First-principles data

- tetragonal CsO2: r2SCAN+D3 (remark: in its own antiferromagnetic order) magnetic moment per atom 0.0 μB per atom
- FeB-type TiSi in Pnma: rev-vdW-DF2 cell volume per atom 15 Å3/atom